Calculated properties

Calculations on SnSbF5 [Cc] with DFT-r2SCAN (remark: signs depend on the cell's orientation) yield a piezoelectric modulus d31 of 11.9 pC/N, a piezoelectric modulus d32 of -8.7 pC/N, a piezoelectric modulus d33 of -16.4 pC/N and a piezoelectric modulus d35 of 59.9 pC/N.

With r2SCAN+rVV10 and r2SCAN, we obtain for Mg₄TeSe₃ [R3m] (remark: signs depend on the cell's orientation) a piezoelectric modulus d15 of -5.5 pC/N, a piezoelectric modulus d22 of 3.5 pC/N, a piezoelectric modulus d31 of -2.5 pC/N and a piezoelectric modulus d33 of 5.4 pC/N.

Calculations on Y₄Zr₃O₁₂ [P1] with DFT-r2SCAN (remark: signs depend on the cell's orientation) yield a piezoelectric modulus d31 of 1.5 pC/N, a piezoelectric modulus d32 of -4.2 pC/N, a piezoelectric modulus d33 of 0.7 pC/N, a piezoelectric modulus d34 of 2.2 pC/N, a piezoelectric modulus d35 of 2.1 pC/N and a piezoelectric modulus d36 of 2.4 pC/N.

Calculations on Mg₂CdZnO₄ [I4̄2m] with DFT-r2SCAN (remark: signs depend on the cell's orientation) yield a piezoelectric modulus d14 of -12.2 pC/N and a piezoelectric modulus d36 of -13.9 pC/N.

With DFT-r2SCAN, we obtain for Rb₂LiPO₄ [Cmc2₁] (remark: signs depend on the cell's orientation) a piezoelectric modulus d15 of -2.4 pC/N, a piezoelectric modulus d24 of 0.1 pC/N, a piezoelectric modulus d31 of 0.2 pC/N, a piezoelectric modulus d32 of -1.1 pC/N and a piezoelectric modulus d33 of 1.3 pC/N.

With r2SCAN+rVV10 and r2SCAN, we obtain for CuAu-ordered copper indium telluride [P4̄m2] (remark: signs depend on the cell's orientation) a piezoelectric modulus d15 of -1.6 pC/N and a piezoelectric modulus d31 of -0.6 pC/N.

Calculations on Ag3F4 [I-42d] with r2SCAN and HSE06 (remark: signs depend on the cell's orientation) yield a piezoelectric modulus d14 of 13.9 pC/N and a piezoelectric modulus d36 of 6.4 pC/N.

Calculations on Ca2SiB2O7 [P-421m] with DFT-r2SCAN (remark: signs depend on the cell's orientation) yield a piezoelectric modulus d14 of 2.0 pC/N and a piezoelectric modulus d36 of 1.4 pC/N.

Calculations on NaYMgWO₆ [P2₁] with DFT-r2SCAN (remark: signs depend on the cell's orientation) yield a piezoelectric modulus d34 of 6.7 pC/N and a piezoelectric modulus d36 of -0.2 pC/N.

With r2SCAN+U and HSE06, we obtain for TaV₂O₆ [P1] (remark: signs depend on the cell's orientation) a piezoelectric modulus d31 of -3.0 pC/N, a piezoelectric modulus d32 of 1.3 pC/N, a piezoelectric modulus d33 of -1.2 pC/N, a piezoelectric modulus d34 of -3.1 pC/N, a piezoelectric modulus d35 of -2.4 pC/N and a piezoelectric modulus d36 of 2.7 pC/N.

Calculations on MgCO₃ (magnesium carbonate) [P321] with DFT-r2SCAN (remark: signs depend on the cell's orientation) yield a piezoelectric modulus d11 of 0.5 pC/N and a piezoelectric modulus d14 of -0.2 pC/N.

With r2SCAN and PBEsol+U, we obtain for Er₃BeCrS₇ [P6₃] (remark: signs depend on the cell's orientation) a piezoelectric modulus d14 of 0.0 pC/N, a piezoelectric modulus d15 of 5.7 pC/N, a piezoelectric modulus d31 of 0.4 pC/N and a piezoelectric modulus d33 of -5.5 pC/N.

Calculations on Ca₁₁Mn₂N₁₀ [Cm] with r2SCAN and HSE06 (remark: signs depend on the cell's orientation) yield a piezoelectric modulus d31 of -0.8 pC/N, a piezoelectric modulus d32 of 2.3 pC/N, a piezoelectric modulus d33 of 0.0 pC/N and a piezoelectric modulus d35 of -0.3 pC/N.

With r2SCAN+rVV10 and r2SCAN, we obtain for AgAlGeSe4 [I-4] (remark: signs depend on the cell's orientation) a piezoelectric modulus d14 of 5.3 pC/N, a piezoelectric modulus d15 of -1.5 pC/N, a piezoelectric modulus d31 of -0.1 pC/N and a piezoelectric modulus d36 of 4.2 pC/N.

With DFT-r2SCAN, we obtain for Ba₃SrMo₄O₁₆ [P1] (remark: signs depend on the cell's orientation) a piezoelectric modulus d21 of 0.9 pC/N, a piezoelectric modulus d22 of -0.8 pC/N, a piezoelectric modulus d23 of -0.2 pC/N, a piezoelectric modulus d24 of 1.4 pC/N, a piezoelectric modulus d25 of -0.7 pC/N and a piezoelectric modulus d26 of 0.9 pC/N.

Calculations on bastnäsite (cerium fluorocarbonate) with r2SCAN+U and HSE06 (remark: signs depend on the cell's orientation) yield a piezoelectric modulus d11 of -7.2 pC/N.

With DFT-r2SCAN, we obtain for LaMoN₃ [R3c] (remark: signs depend on the cell's orientation) a piezoelectric modulus d15 of -258 pC/N, a piezoelectric modulus d22 of -62.6 pC/N, a piezoelectric modulus d31 of -0.7 pC/N and a piezoelectric modulus d33 of -16.7 pC/N.

With r2SCAN+rVV10 and r2SCAN, we obtain for SrLaAsS [R3m] (remark: signs depend on the cell's orientation) a piezoelectric modulus d15 of -3.1 pC/N, a piezoelectric modulus d22 of 1.5 pC/N, a piezoelectric modulus d31 of 0.2 pC/N and a piezoelectric modulus d33 of -0.3 pC/N.

Calculations on sulvanite-type copper tantalum telluride with r2SCAN+rVV10 and r2SCAN (remark: signs depend on the cell's orientation) yield a piezoelectric modulus d14 of -3.7 pC/N.

Calculations on MgMo₂O₂(PO₄)₂ [P1] with r2SCAN+U and HSE06 (remark: signs depend on the cell's orientation) yield a piezoelectric modulus d11 of 0.1 pC/N, a piezoelectric modulus d12 of 0.2 pC/N, a piezoelectric modulus d13 of 1.1 pC/N, a piezoelectric modulus d14 of -0.7 pC/N, a piezoelectric modulus d15 of 0.7 pC/N and a piezoelectric modulus d16 of -2.6 pC/N.

With DFT-r2SCAN, we obtain for NaPt2Se3 [P63mc] (remark: signs depend on the cell's orientation) a piezoelectric modulus d15 of -6.8 pC/N, a piezoelectric modulus d31 of 0.0 pC/N and a piezoelectric modulus d33 of 0.8 pC/N.

With r2SCAN+rVV10 and r2SCAN, we obtain for MgHgSeS [R3m] (remark: signs depend on the cell's orientation) a piezoelectric modulus d15 of -3.7 pC/N, a piezoelectric modulus d22 of 10.7 pC/N, a piezoelectric modulus d31 of 4.9 pC/N and a piezoelectric modulus d33 of -9.7 pC/N.

With r2SCAN+rVV10 and r2SCAN, we obtain for BiO(NO₃) (bismuthyl nitrate) [Aem2] (remark: signs depend on the cell's orientation) a piezoelectric modulus d15 of 13.7 pC/N, a piezoelectric modulus d24 of 39.1 pC/N, a piezoelectric modulus d31 of -5.4 pC/N, a piezoelectric modulus d32 of 8.7 pC/N and a piezoelectric modulus d33 of 20.4 pC/N.

With DFT-r2SCAN, we obtain for Zn₂Si₂SbAs₃ [C2] (remark: signs depend on the cell's orientation) a piezoelectric modulus d34 of 1.4 pC/N and a piezoelectric modulus d36 of 0.5 pC/N.

With DFT-r2SCAN, we obtain for Pb₅ZrTi₄O₁₅ (PZT 20/80) [Cmm2] (remark: signs depend on the cell's orientation) a piezoelectric modulus d15 of 75.7 pC/N, a piezoelectric modulus d24 of 72.3 pC/N, a piezoelectric modulus d31 of -18.7 pC/N, a piezoelectric modulus d32 of -18.5 pC/N and a piezoelectric modulus d33 of 100 pC/N.

Calculations on SiTe (silicon monotelluride) [Cmc2₁] with r2SCAN+rVV10 and r2SCAN (remark: signs depend on the cell's orientation) yield a piezoelectric modulus d15 of -21.8 pC/N, a piezoelectric modulus d24 of 13.3 pC/N, a piezoelectric modulus d31 of 2.0 pC/N, a piezoelectric modulus d32 of -7.6 pC/N and a piezoelectric modulus d33 of -3.5 pC/N.

Calculations on CdSiP2 [I-42d] with DFT-r2SCAN (remark: signs depend on the cell's orientation) yield a piezoelectric modulus d14 of 3.2 pC/N and a piezoelectric modulus d36 of -0.3 pC/N.

With DFT-r2SCAN, we obtain for HfZrO4 [P21] (remark: signs depend on the cell's orientation) a piezoelectric modulus d14 of 0.2 pC/N, a piezoelectric modulus d16 of 7.5 pC/N, a piezoelectric modulus d21 of -2.3 pC/N, a piezoelectric modulus d22 of -1.8 pC/N, a piezoelectric modulus d23 of -3.6 pC/N and a piezoelectric modulus d25 of 0.6 pC/N.

Calculations on NiS₃O₉ [Cc] with r2SCAN+U and HSE06 (remark: signs depend on the cell's orientation) yield a piezoelectric modulus d11 of 5.4 pC/N, a piezoelectric modulus d12 of -0.9 pC/N, a piezoelectric modulus d13 of -2.8 pC/N, a piezoelectric modulus d15 of 3.1 pC/N, a piezoelectric modulus d24 of -2.6 pC/N and a piezoelectric modulus d26 of 2.7 pC/N.

With r2SCAN+rVV10 and r2SCAN, we obtain for CsSmSiS₄ [P2₁2₁2₁] (remark: signs depend on the cell's orientation) a piezoelectric modulus d14 of -0.5 pC/N, a piezoelectric modulus d25 of 2.2 pC/N and a piezoelectric modulus d36 of -2.2 pC/N.

With r2SCAN+rVV10 and r2SCAN, we obtain for Ba₂MgAsP [Cmc2₁] (remark: signs depend on the cell's orientation) a piezoelectric modulus d15 of -0.5 pC/N, a piezoelectric modulus d24 of -18.3 pC/N, a piezoelectric modulus d31 of 0.8 pC/N, a piezoelectric modulus d32 of -9.8 pC/N and a piezoelectric modulus d33 of 9.2 pC/N.

With r2SCAN+U and HSE06, we obtain for Ba₃CaMo₂O₉ [C2] (remark: signs depend on the cell's orientation) a piezoelectric modulus d14 of -1.8 pC/N, a piezoelectric modulus d16 of -6.3 pC/N, a piezoelectric modulus d21 of -2.9 pC/N, a piezoelectric modulus d22 of 0.0 pC/N, a piezoelectric modulus d23 of -4.8 pC/N and a piezoelectric modulus d25 of -0.4 pC/N.